First-principles data

An O atom (bonded to 1 In, 1 Ga and 1 Zn at 1.89 to 2.18 Å) in amorphous InGaZnO4 (defect-free, quenched sample 5) was studied in LAK on r2SCAN geometries (remark: such values missed their lab check; a learned potential made the glass), where its oxygen-17 quadrupolar coupling C_Q equals 3.40 MHz.
Within HSE06 ΔSCF on r2SCAN geometries, a hydroxyl's O at interstitial H (charge -1; with two electrons trapped on metals) in amorphous 5:1:3 indium-gallium-zinc oxide (remark: a learned potential made the glass; without the cell's charged background, about 0.2 eV higher per unit of positive charge; most sites may ionize in a larger cell; some sites aren't minima in HSE06; most sites include a lasting rearrangement of the glass; most sites are probably less stable than at charge +1) is found to have a site-averaged O 1s CLS (16 sites, site BE minus mean O BE in the defect-free film) of 1.15 eV, an O 1s core-level shift (CLS) from the mean O 1s BE of the defect-free film, minimum across 16 sites of 0.21 eV, an O 1s binding energy minus its mean over O atoms in the defect-free film, highest of 16 sites of 2.07 eV, an O 1s core-level binding energy shift relative to the O average in the defect-free film, averaged over the 6 sites bonded to 2 In and 1 Zn of 0.98 eV and an O 1s XPS binding-energy shift from the element's average in the defect-free film (mean over the 3 sites 3-fold coordinated by In) of 1.02 eV.
AlMe2Cl adsorbed on hydroxylated hexagonal La2O3(0001), with 10.0 OH per nm² (adsorbed as the whole molecule, 0.83 per square nanometre) was studied in r2SCAN+rVV10 (remark: not checked against measurements; one of several forms of this termination; the surface is metastable, as it has a lower form), where its adsorption energy relative to ½ [AlMe2Cl]2 equals -2.10 eV.
a rutile TiO$_{2}$/SnO$_{2}$ (100) superlattice (5 cation planes alternating with 1, zero external stress, symmetry P2/m, a, b, c directions of undistorted rutile) was studied in PBEsol on r2SCAN+rVV10 geometries (remark: not checked against measurements; the rutile cell can't hold a distortion that may lower it), where its average Born effective charge of Ti along the a axis equals 5.70 e, its average Ti Born charge Z* parallel to b equals 6.12 e, its mean Ti Born charge Z* parallel to the c axis equals 7.66 e, its average Born effective charge of Sn along the a axis equals 6.21 e, its average Sn Born charge Z* parallel to b equals 4.94 e and its mean Sn Born charge Z* parallel to the c axis equals 4.31 e.